Computed values

## HfZrO4 [Pc], Si on Hf's site, net spin 0 μB at charge 0 and 1 μB at charge -1, in a metastable form at charge -1
DFT (r2SCAN) results
remark: it has rearranged away from the named sites
mass-weighted displacement ΔQ between charge states 0 and -1: 2.16 amu^½ Å
maximum ionic displacement between the 0 and -1 charge states: 0.21 Å

## O_i close to the Ge(001)–GeO$_2$ boundary, d = 5.2 Å from interface 1 into a-GeO$_2$, first shell: 1 Ge / 1 O (charge 0), 2 Ge (charge -2)
hybrid DFT (HSE06) results
remark: one site in one model; the defect moves or rebonds away from this site; its depth differs with its charge; this method missed its lab check; includes rebonding
mass-weighted displacement ΔQ between charge states 0 and -2: 24.5 amu^½ Å

## tetragonal SrTiO$_3$, strontium vacancy ($\mathrm{V_{Sr}}$), spin-polarized, total moment 1 μB at charge state -1 and 0 μB at charge state -2
DD-r2SCAN results
remark: one charge is never the lowest (negative U); depends on the cell's size; may include a distortion of the host itself
mass-weighted displacement ΔQ between charge states -1 and -2: 4.58 amu^½ Å
maximum ionic displacement between the -1 and -2 charge states: 0.26 Å

## rock-salt MgO, substitutional palladium on the magnesium site ($\mathrm{Pd_{Mg}}$), spin-polarized, total moment 2 μB at charge state 0 and 1 μB at charge state -1
DD-r2SCAN results
mass-weighted displacement ΔQ between charge states 0 and -1: 1.53 amu^½ Å
maximum ionic displacement between the 0 and -1 charge states: 0.18 Å

## extra F atom at an interstitial site near the amorphous Al$_2$O$_3$/amorphous InGaZn$_4$O$_7$ interface, a-InGaZn$_4$O$_7$, distance to interface 1 = 7.0 Å, q = +1: bonds to 1 In + 1 Zn, q = -1: bonds to 1 In + 1 Zn
hybrid DFT (HSE06) results
remark: one site in one model; involves a charge at which the stack's own anions bond to each other; this method missed its lab check; includes rebonding
mass-weighted displacement ΔQ between charge states +1 and -1: 11.0 amu^½ Å

## α-quartz SiO$_2$ [P3$_2$21, #154], complex formed by the oxygen vacancy and substitutional fluorine on the oxygen site ($\mathrm{V_{O}}$–$\mathrm{F_{O}}$), N↑ − N↓ equivalent to 0 μB at q = +3 and 1 μB at q = +2, higher-lying local minimum at q = +3
HISS results
remark: one charge is never the lowest (negative U); the pair isn't bound at some charges; an unsure charge correction
mass-weighted displacement ΔQ between charge states +3 and +2: 5.03 amu^½ Å
maximum ionic displacement between the +3 and +2 charge states: 0.75 Å

## sinoite (Si$_2$N$_2$O), substitutional boron on the silicon site ($\mathrm{B_{Si}}$), spin-polarized, total moment 1 μB at charge state 0 and 0 μB at charge state -1
hybrid DFT (HSE06) results
mass-weighted displacement ΔQ between charge states 0 and -1: 1.12 amu^½ Å
maximum ionic displacement between the 0 and -1 charge states: 0.10 Å

## cubic Y$_2$O$_3$, substitutional bismuth on the yttrium site ($\mathrm{Bi_{Y}}$), 6-fold O-coordinated Y site, mean distance 2.28 Å, total magnetic moment 1 μB for q = +1 and 0 μB for q = 0
HISS results
remark: one charge is never the lowest (negative U)
mass-weighted displacement ΔQ between charge states +1 and 0: 1.57 amu^½ Å
maximum ionic displacement between the +1 and 0 charge states: 0.13 Å

## diamond-cubic Ge [Fd$\bar{3}$m, #227], complex formed by sulfur at a substitutional site and aluminum at a substitutional site ($\mathrm{S_{Ge}}$–$\mathrm{Al_{Ge}}$), spin-polarized, total moment 1 μB at charge state 0 and 0 μB at charge state -1
HISS results
remark: it has rearranged away from the named sites
mass-weighted displacement ΔQ between charge states 0 and -1: 5.81 amu^½ Å
maximum ionic displacement between the 0 and -1 charge states: 0.67 Å

## hexagonal La2O3 [P-3m1], interstitial O, net spin 1 μB at charge +1 and 0 μB at charge 0
HISS results
remark: one charge is never the lowest (negative U)
mass-weighted displacement ΔQ between charge states +1 and 0: 3.57 amu^½ Å
maximum ionic displacement between the +1 and 0 charge states: 0.16 Å

## zinc-blende GaAs, complex formed by the gallium vacancy and substitutional zinc on the gallium site ($\mathrm{V_{Ga}}$–$\mathrm{Zn_{Ga}}$), spin-polarized, total moment 1 μB at charge state -1 and 0 μB at charge state -2
DD-r2SCAN results
remark: the same atoms are lower as another defect; the spin is unsure; the pair isn't bound at some charges
mass-weighted displacement ΔQ between charge states -1 and -2: 3.31 amu^½ Å
maximum ionic displacement between the -1 and -2 charge states: 0.20 Å

## beta-Ga$_2$O$_3$, complex formed by the gallium vacancy and substitutional nitrogen on the oxygen site ($\mathrm{V_{Ga}}$–$\mathrm{N_{O}}$), Ga site with 4 O neighbours at a mean 1.84 Å and O site with 3 Ga neighbours at a mean 1.87 Å, magnetic moment 2 μ_B at q = 0 and 1 μ_B at q = -1
DD-r2SCAN results
remark: one charge is never the lowest (negative U)
mass-weighted displacement ΔQ between charge states 0 and -1: 4.45 amu^½ Å
maximum ionic displacement between the 0 and -1 charge states: 0.40 Å

## monoclinic HfO2 [P21/c], Si on Hf's site next to W on Hf's site, net spin 1 μB at charge +3 and 0 μB at charge +2
HISS results
remark: the same atoms are lower as another defect
mass-weighted displacement ΔQ between charge states +3 and +2: 3.50 amu^½ Å
maximum ionic displacement between the +3 and +2 charge states: 0.19 Å

## diamond cubic Si [Fd$\bar{3}$m, #227], complex formed by sulfur at a substitutional site and aluminum at a substitutional site ($\mathrm{S_{Si}}$–$\mathrm{Al_{Si}}$), spin-polarized, total moment 0 μB at charge state +1 and 1 μB at charge state 0
hybrid DFT (HSE06) results
mass-weighted displacement ΔQ between charge states +1 and 0: 2.13 amu^½ Å
maximum ionic displacement between the +1 and 0 charge states: 0.23 Å

## bixbyite In2O3 [Ia-3], F on O's site next to a vacancy of In, on the In site with 6 O neighbours at a mean 2.19 Å, net spin 1 μB at charge +1 and 0 μB at charge 0
hybrid DFT (HSE06) results
remark: one charge is never the lowest (negative U)
mass-weighted displacement ΔQ between charge states +1 and 0: 3.44 amu^½ Å
maximum ionic displacement between the +1 and 0 charge states: 0.13 Å

## anatase TiO2 [I41/amd], vacancy of Ti, net spin 2 μB at charge 0 and 1 μB at charge -1, in a metastable form at charge 0
HISS results
remark: one charge is never the lowest (negative U)
mass-weighted displacement ΔQ between charge states 0 and -1: 8.21 amu^½ Å
maximum ionic displacement between the 0 and -1 charge states: 1.43 Å

## zinc-blende GaP [F-43m], Sb on Ga's site, net spin 1 μB at charge +1 and 0 μB at charge 0
hybrid DFT (HSE06) results
mass-weighted displacement ΔQ between charge states +1 and 0: 4.87 amu^½ Å
maximum ionic displacement between the +1 and 0 charge states: 0.32 Å

## a Si vacancy near the interface of Si2N2O on Si(001), 2.3 Å into the Si from interface 1, at a site bonded to 4 Si
hybrid DFT (HSE06) results
remark: one site in one model; one charge is only metastable; a nearby site is lower; a lower state of another sort isn't counted; includes a wider rearrangement of the stack; not converged with the cell's size; this method missed its lab check; includes rebonding
mass-weighted displacement ΔQ between charge states 0 and -2: 18.0 amu^½ Å

## alpha-Al$_2$O$_3$ [R$\bar{3}$c, #167], substitutional molybdenum on the aluminum site ($\mathrm{Mo_{Al}}$), spin-polarized, total moment 0 μB at charge state +3 and 1 μB at charge state +2
HISS results
mass-weighted displacement ΔQ between charge states +3 and +2: 1.28 amu^½ Å
maximum ionic displacement between the +3 and +2 charge states: 0.12 Å

## wurtzite GaN, complex formed by the gallium vacancy and substitutional indium on the gallium site ($\mathrm{V_{Ga}}$–$\mathrm{In_{Ga}}$), spin-polarized, total moment 1 μB at charge state -2 and 0 μB at charge state -3
DD-r2SCAN results
mass-weighted displacement ΔQ between charge states -2 and -3: 1.72 amu^½ Å
maximum ionic displacement between the -2 and -3 charge states: 0.09 Å

## zinc-blende SiGe, complex formed by the germanium vacancy and substitutional boron on the germanium site ($\mathrm{V_{Ge}}$–$\mathrm{B_{Ge}}$), ordered alloy, total magnetic moment 0 μB for q = -1 and 1 μB for q = -2, metastable configuration for q = -1
HISS results
remark: the same atoms are lower as another defect; the spin is unsure; the pair isn't bound at some charges
mass-weighted displacement ΔQ between charge states -1 and -2: 1.79 amu^½ Å
maximum ionic displacement between the -1 and -2 charge states: 0.28 Å